{"formula": "N2 on hydroxylated monoclinic ZrO2(-111) with 4.5 bridging OH per nm²", "case": "molecular adsorption, coverage 0.75 nm⁻²", "xc": "r²SCAN+rVV10", "shortest bond from adsorbate N to surface Zr [Å]": 2.64, "largest Δr(N–N) upon adsorption [Å]": 0.000}